First-principles data

An ordered monolayer of the phosphonic acid C4H11O3P (R-PO(OH)2 → RPO3H* + ½ H2, R = butyl) on bare Pd(111) (5.09 molecules per nm², 1 per cell) was studied in optB88-vdW on rev-vdW-DF2 geometries (remark: not checked against measurements; r2SCAN+rVV10's magnetism here may be an artefact; noisy by about 0.05 eV), where its work function of the unfunctionalized surface equals 5.59 eV.
the reaction CH2N* → HCN* + H* on Al/Cu-terminated θ-CuAl2(101) was studied in rev-vdW-DF2 (remark: this method missed its lab check), where its E_a from the adsorbed reactant equals 1.08 eV.
A Zr atom (in Cl3Zr; bonded to 3 Cl, and to 3 O of the surface) of the adsorbed product of the step O-H* + ZrCl4 → O-ZrCl3* + HCl on hydroxylated hexagonal La2O3(0001) with a surface OH concentration of 10.0 × 10¹⁴ cm⁻² (adsorption density 0.83 nm⁻²) was studied in r2SCAN ΔSCF on r2SCAN+rVV10 geometries (remark: its lab check passed, but had no case like this; one of several forms of this termination; the surface is metastable, as it has a lower form; its calibration, in a metal, may not carry over; the product may have lower forms; a little less sure, as it converged slowly; less sure for a transition metal in a compound), where its E_B(Zr 3d5/2) (adsorbate-free surface E_vac = 0, calibrated to one experimental line) equals 185.50 eV.
Within r2SCAN molecular dynamics, the recoil ejection of SiCl2 from the surface of HCl-modified (6.9 nm⁻²) reconstructed a-Si3N4 surface with NH2 and NH (outward normal recoil of the entire SiCl2 group, E = 28.07 eV (2 Si-N bonds to the substrate, Si depth 4.09 Å from the topmost atom), 1.16 nm² lateral cell, 0 K, 1 trajectory, ejected fragment = kicked atoms + ligands carried along − any that split off) (remark: a learned potential made the glass) is found to have a magnetic moment within the departing fragment's atomic spheres at 7.3 fs of 0.00 μ_B, a magnetic moment within the departing fragment's atomic spheres at 14.65 fs of 0.00 μ_B, a magnetic moment within the departing fragment's atomic spheres at 22.08 fs of 0.00 μ_B, a magnetic moment within the departing fragment's atomic spheres at 31.04 fs of 0.32 μ_B, a magnetic moment within the departing fragment's atomic spheres at 40.45 fs of 0.54 μ_B and a magnetic moment within the departing fragment's atomic spheres at 50.54 fs of 0.62 μ_B.
Within LDA on r2SCAN+rVV10 geometries, an Si_Al–C_N complex at the 180° domain wall lying in the (11-20) plane of wurtzite AlN (armchair wall between inversion domains, defect charge 0, coordinates (0.333, 0.667, 0) and (0.333, 0.667, -0.5) referred to the nonpolar parent cell, one complex in 107 Å² of wall, propagation under a planar-wall constraint) (remark: not checked against measurements) is found to have an E_a for the wall step through the defect, easier direction of 1.311 eV, an E_b (wall step through the defect, harder direction) of 1.988 eV, an overall activation energy for the domain wall to cross the defect, easier direction of 1.987 eV, an E_a for domain-wall motion past the defect (overall, hard direction) of 2.701 eV and a total barrier to moving the same area of domain wall with no defect present of 1.946 eV.
InAlP2 (P-4m2) at a substitutional Cd doping level of 1.4×10²¹/cm³ (12.5% of In positions) (long-range-ordered alloy, regularly spaced neutral dopants, constrained to the pristine r2SCAN cell, no SO coupling) was studied in HSE06 on r2SCAN geometries (remark: not checked against measurements), where its band velocity at the Fermi surface normalized to the undoped band's (corrected for the dopant array's band folding) equals 0.96, its Bloch spectral weight of the unfolded band at the Fermi level E_F equals 77 %, its Cd band character at E_F equals 6.6 % and its contribution of the replaced host atom to the band at the Fermi surface before doping equals 2.2 %.
Within DFT-LDA, a bilayer of α-In2Se3-type Al2Te3 (fourfold side down) sliding from AbBcA BcCaB to AbBcA CaAbC stacking (atomic planes listed from the bottom, A/B/C for anions and a/b/c for cations) (remark: not checked against measurements; rough, as the gap is nearly or fully closed; the LDA lacks long-range dispersion) is found to have an interlayer binding energy (in AbBcA BcCaB stacking) of 10.88 meV/Å².
ZnO in the flat-layer P6_3/mmc-type hexagonal structure (planarity imposed), with Na on 8.33% and In on 8.33% of cation sites (unstressed, disorder represented by a single Zn40Na4In4O48 quasirandom cell) was studied in r2SCAN meta-GGA (remark: not checked against measurements), where its unit-cell parameter a equals 3.479 angstrom and its cell parameter c equals 4.489 angstrom.
Within RPBE + harmonic transition-state theory on rescaled r2SCAN geometries and vibrations, interstitial Br diffusion in trinickel silicide in Pm-3m (Br_Si at rest (Si ejected), p(HBr) = p(H2) = 1 bar, infinite dilution, compound formation suppressed) (remark: not checked against measurements; the small cell strains the interstitial, raising its energy; the small cell strains the saddle, raising its energy; one saddle of the network is mostly a move of host atoms, with an assumed prefactor; reaching this path from the most stable site may cost more) is found to have a log10 P (permeability in atoms/m/s, T = 100 °C) of -94.1, a log10 P (permeability in atoms/m/s, T = 400 °C) of -44.6 and a log10 P (permeability in atoms/m/s, T = 800 °C) of -21.6.
Within PBEsol on rescaled r2SCAN geometries, a free-standing 2.94 nm thick (0001) film of Ta2N in P-3m1 (18 atomic layers, both faces Ta-terminated and cut 1.26 Å above the next N layer, 300 K, current along [1-100]) (remark: not checked against measurements) is found to have a width-normalized ballistic conductance at ΔE_F = -0.2 eV of 23.5 G₀/nm, a width-normalized ballistic conductance at ΔE_F = -0.1 eV of 21.0 G₀/nm, a width-normalized ballistic conductance at ΔE_F = +0.1 eV of 21.6 G₀/nm and a width-normalized ballistic conductance at ΔE_F = +0.2 eV of 22.1 G₀/nm.
Within PBEsol on r2SCAN+rVV10 geometries, a free-standing (011) film of 8 cation layers cut from polar orthorhombic (Pca21) Hf0.5Zr0.5O2 (polar axis c, Hf and Zr in alternate planes, with 1 H2O taken up on each face per 37 Å² cell) (remark: the same calculation in r2SCAN+rVV10 missed its lab check; includes the effect of the field from its faces' net charge; the bare film is only metastable; it may have no barrier to the lower form; only metastable) is found to have an E_ads per H2O on the clean slab (negative if exothermic) of -1.807 eV.
Si3Ge (P-4m2) with Bi on 1.04% of the Si sites (3.8×10²⁰ cm⁻³) (ordered alloy, periodic array of neutral dopants, site beside 2 Si and 2 Ge, at the undoped r2SCAN lattice, site symmetry mm2) was studied in r2SCAN meta-GGA (remark: not checked against measurements; another form is close in energy, and other methods may prefer it), where its Δ_SOC(E_F − E_C) for the undoped host with rigid bands at the same electron concentration n equals -0.001 eV.
Within PBEsol on r2SCAN geometries, Ge on Si's site in Ni2Si in Pnma (rich limits set by the pure elements or spontaneous vacancies, ignoring other compounds) (remark: not checked against measurements) is found to have a heat of solution of bulk germanium at the Ni-rich limit of -1.03 eV and a heat of solution of bulk germanium at the Si-rich limit of 0.84 eV.
Within ωB97X-D3(BJ), an intermediate of the gas-phase reaction Hf(MeCp)2(CH3)2 + HOSiH2OSiH2OH → Hf(OSiH2OSiH2OH)(MeCp)2(CH3) + CH4 (singlet, whose only reacting bonds are the old H-O and the new H-C; path: direct proton transfer from the second OH; second reactant: a molecular model of a pair of neighbouring silanols; surface modeled: silica) is found to have a Hf-O bond distance (bond that forms during the reaction) of 4.46 angstrom, a hafnium-oxygen bond order from Mayer analysis for the bond that the reaction forms of 0.00, a H-C bond distance (bond that forms during the reaction) of 1.10 angstrom, a hydrogen-carbon bond order from Mayer analysis for the bond that the reaction forms of 0.98, a H-O bond distance (bond that forms during the reaction) of 2.02 angstrom and a hydrogen-oxygen bond order from Mayer analysis for the bond that the reaction forms of 0.04.
Within rev-vdW-DF2, SiH3CH3* → SiH2CH3* + H* on Si-terminated C54-TiSi2(111) with 5.9 I/nm² preadsorbed (in-plane cell area 1.36 nm²) (remark: this method missed its lab check on clean surfaces' barriers; the layer has a lower arrangement that the search missed; the layer rearranges into a higher form than its reference, and a lower one may exist; it binds differently on the clean surface; the clean surface's value is doubtful) is found to have a ΔE_a,app (covered − clean), with gas-phase reference states of 0.82 eV.
Within r2SCAN meta-GGA, an O atom (bonded to 2 Ga and 1 Zn; 3.07 Å from the defect) at interstitial H (charge -1; as a hydroxyl; nearest metals Ga at 2.4 Å, Ga at 2.5 Å, In at 3.1 Å, Ga at 3.3 Å and Ga at 3.3 Å) in amorphous InGaZnO_x (In/Ga/Zn molar ratio 1/2/1) (remark: such values missed their lab check; a learned potential made the glass; metals trap two of the electrons, and in HSE06 such forms are almost never as stable as charge +1; includes a lasting rearrangement of the glass) is found to have a C_Q(¹⁷O) of 4.40 MHz and an asymmetry parameter of the nuclear quadrupole interaction of 0.62.
the reaction CH3OH* → CH3* + OH* on Ru(10-15) precovered with 8.9 CO per nm² (1.35 nm² cell) was studied in harmonic transition-state theory on r2SCAN+rVV10//rev-vdW-DF2 (remark: the same calculation in rev-vdW-DF2 missed its lab check on clean surfaces' barriers; the layer rearranges into a higher form than its reference, and a lower one may exist; the search may have missed a lower arrangement of the layer), where its log₁₀ of the forward rate constant k_f (s⁻¹) at 200 °C equals -3.5, its log₁₀ of the forward rate constant k_f (s⁻¹) at 300 °C equals -0.5, its log₁₀ of the forward rate constant k_f (s⁻¹) at 400 °C equals 1.6, its common logarithm of the rate constant of the back reaction in s⁻¹ per site, at 300 °C and unit coverages equals -8.3 and its log₁₀ of the reaction probability per gas-surface collision at 300 °C, without blocking by the layer equals -7.8.
the loss of one H atom from adsorbed CH2NCH to the Pt(111) surface, leaving CHNCH* and H* was studied in rev-vdW-DF2 (remark: this method missed its lab check), where its E_a from the adsorbed reactant equals 0.83 eV.
An ordered monolayer of the amine C8H19N (R-NH2 → RNH2*, R = octyl) on bare GaN(10-10) (4.06 molecules per nm², 2 per cell) was studied in r2SCAN+rVV10 on rev-vdW-DF2 geometries (remark: this kind of calculation missed its lab check; such changes were mostly too negative; protons moved, so the layer isn't quite the equation's product), where its ΔΦ (vacuum level shift, no band bending) equals -1.54 eV.
Within HSE06 on r2SCAN geometries, an O atom (bonded to 1 In and 2 Ga; 2.67 Å from the defect) at an O vacancy holding two H (charge +2; as one H on metal and a hydroxyl; the missing O was bonded to 3 Ga; nearest metals Ga at 1.8 Å, Ga at 2.3 Å, Ga at 2.7 Å, Ga at 3.0 Å and Ga at 3.0 Å) in a-In-Ga-O (cation ratio In:Ga = 1:2) (remark: such values missed their lab check; a learned potential made the glass) is found to have a C_Q(¹⁷O) of 4.29 MHz.
Within r2SCAN meta-GGA, an In atom (bonded to 5 O; 3.88 Å from the defect) at an O vacancy with one H 4.1 Å away (charge -1; as H on metal; the missing O was bonded to 1 In and 3 Zn; the metals nearest to the vacant site are In at 1.4 Å, Zn at 1.8 Å, Zn at 2.1 Å, Zn at 2.7 Å and Zn at 3.3 Å) in amorphous In-Zn oxide (In:Zn = 1:3) (remark: such values missed their lab check, which had only other elements; a learned potential made the glass; it may ionize in a larger cell; metals trap two of the electrons, and in HSE06 such forms are almost never as stable as charge +1) is found to have a C_Q (e²qQ/h) of ¹¹⁵In of -220 MHz and an asymmetry parameter of the nuclear quadrupole interaction of 0.77.
Within r2SCAN ΔSCF on r2SCAN+rVV10 geometries, an F atom (bonded to H, and to W of the surface) of intact adsorbed HF on pristine W(110) (adsorption density 0.88 nm⁻²) (remark: its lab check passed, but had no case like this; at best metastable, as a reacted form is lower) is found to have a F 1s core-level binding energy relative to E_F (calibrated against one experimental peak) of 686.20 eV.
Within HSE06 hybrid DFT, F on O's site in Si2N2O in Cmc21 (net spin 0 μB at charge +1 and 1 μB at charge 0) (remark: one charge is never the lowest (negative U); one vibration describes it poorly; such values missed their lab check) is found to have a Huang–Rhys factor in charge state +1, starting from the geometry of charge state 0 of 48, an effective vibrational energy ħΩ of the charge +1 state along the +1/0 configuration coordinate of 52 meV, an effective vibrational energy ħΩ of the charge 0 state along the +1/0 configuration coordinate of 39 meV and a photoluminescence linewidth at 0 K for recombination of a valence-band hole with the defect in charge state 0 of 0.62 eV.
gaseous Hf(iPr)(OMe)3 (name: isopropyltrimethoxohafnium) was studied in binary-encounter-Bethe (BEB) theory on G0W0 levels//ωB97X-D3(BJ) (remark: not checked against measurements), where its Maxwellian EII rate coefficient at kT_e = 2 eV equals 8.3e-16 m³/s, its Maxwellian EII rate coefficient at kT_e = 3 eV equals 6.2e-15 m³/s, its Maxwellian EII rate coefficient at kT_e = 5 eV equals 3.9e-14 m³/s and its Maxwellian EII rate coefficient at kT_e = 10 eV equals 2e-13 m³/s.
the post-reaction complex of the ligand exchange RhCl(PF3)2 + SiH2I2 → RhI(PF3)2 + SiH2ClI in the gas phase (singlet state) was studied in ωB97X-D3(BJ), where its S − S(separated reactants) at 298 K and 1 bar equals -189.0 J/(mol K), its Rh···Si separation in the additional bonding contact between the reactants equals 2.27 angstrom, its Mayer bond order (MBO) of the additional Rh–Si bond linking the reactants equals 0.89, its Rh···H separation in the additional bonding contact between the reactants equals 1.61 angstrom, its Mayer bond order (MBO) of the additional Rh–H bond linking the reactants equals 0.65 and its sum of Hirshfeld charges on the atoms of the first reactant equals 0.16 e.
An O atom (bonded to 2 Ga and 1 Zn at 1.81 to 1.96 Å) in amorphous InGaZnO_x (In/Ga/Zn molar ratio 1/4/1) (pristine, quenched model 5) was studied in r2SCAN with semicore states (remark: such values missed their lab check; a learned potential made the glass), where its C_Q(¹⁷O) equals 6.16 MHz.
the gas-phase protolysis MoO2Br2 + CH3SH → MoO2(CH3S)Br + HBr was studied in ωB97M-V//ωB97X-D3(BJ), where its Eckart transmission coefficient for the highest-energy transition state at 100 °C equals 1.1, its Eckart transmission coefficient for the highest-energy transition state at 200 °C equals 1, its Eckart transmission coefficient for the highest-energy transition state at 300 °C equals 1 and its Eckart transmission coefficient for the highest-energy transition state at 400 °C equals 1.
Within r2SCAN meta-GGA, an In atom (bonded to 5 O; 3.80 Å from the defect) at an O vacancy (charge +2; the missing O was bonded to 3 In; nearest metals In at 2.2 Å, In at 2.4 Å, In at 2.7 Å, Zn at 2.9 Å and In at 3.4 Å) in a-In-Zn-O (cation ratio In:Zn = 5:1) (remark: such values missed their lab check, which had only other elements; a learned potential made the glass) is found to have a C_Q (e²qQ/h) of ¹¹⁵In of 120 MHz and an asymmetry parameter of the nuclear quadrupole interaction of 0.41.
Within rev-vdW-DF2, the band of the antisymmetric C-H stretch of CH3 bonded to N (the higher in wavenumber of 2 such; 4 modes per cell) at the reacting site after the step O-H* + Hf(NMe2)4 → O-Hf(NMe2)3* + HNMe2 on 4H-SiC(0001), with one OH on each top Si atom (1.0 nm² cell) (remark: not checked against measurements; an idealized termination; the product may have lower forms) is found to have an integrated IR absorption intensity per cell, polarised along the surface normal of 7.1 km/mol.
Within transition-state theory on HSE06//r2SCAN+rVV10 with r2SCAN+rVV10's prefactor, a single Zr atom on bare low-quartz SiO2(0001) whose surface is closed by siloxane bridges (remark: the same calculation in r2SCAN+rVV10 missed its lab check on barriers; only a scale, as the barrier is under 3 kT) is found to have a surface-diffusion hop rate per path, lowest-barrier direction, 25 °C of 1.8e+12 s⁻¹, a surface-diffusion hop rate per path, lowest-barrier direction, 100 °C of 2e+12 s⁻¹, a surface-diffusion hop rate per path, lowest-barrier direction, 250 °C of 2.3e+12 s⁻¹ and a surface-diffusion hop rate per path, lowest-barrier direction, 400 °C of 2.5e+12 s⁻¹.
the bimolecular oxidative-addition reaction between RuH2(PF3)3(g) and CH3CH2I(g) producing RuH2(C2H5)I(PF3)3(g) was studied in ωB97X-D3(BJ), where its entropy of activation at 298 K and 1 bar (singlet pathway, from separated reactants) equals -199.4 J/(mol K) and its change in zero-point energy on going from the free reactants to the singlet transition state equals 1.7 kJ/mol.
Within RPBE, Ni substituting for Ir at the Σ3 (112)[1-10] symmetric tilt grain boundary in IrAl with the CsCl structure (1 solute atom per 0.88 nm²) (remark: not checked against measurements) is found to have a ΔW_sep per solute atom (Rice-Wang), solute at the most stable site of either fracture surface, negative for embrittlement of -0.21 eV.